[r2SCAN meta-GGA] Ir (space group Fm-3m, No. 225), in biaxial tension in (111), equal strains in the plane, free along its normal (remark: not checked against measurements; approximate; only a few wavevectors were tested): ideal strength (true stress, limited by phonon instability) = 37.6 GPa, equibiaxial engineering strain at the onset of instability = 7.2 %